Q: What does LAK ΔSCF on r2SCAN geometries give for an In atom (with a share of the trapped electrons; neighbours O at 2.11, 2.13 and 2.21 Å; nearest metal Zn at 2.53 Å; 1.99 Å from the defect) at an O vacancy (charge 0; the missing O was bonded to 1 In and 2 Zn; nearest metals In at 2.0 Å, Zn at 2.2 Å, Zn at 2.6 Å, Ga at 3.1 Å and Ga at 3.3 Å) in low-density amorphous structure of InGaZnO4 at 4.75 grams per cubic centimetre (remark: not checked against measurements; a learned potential made the glass; includes a lasting rearrangement of the glass)?
A: The EB(In 3d) − ⟨EB(In 3d, defect-free film)⟩ is -0.33 eV.